Simulation summary

Within r2SCAN+rVV10, orthorhombic Sc3InSe6 (Pna21, No. 33) is found to have a volume of 24.6 Å³ per atom.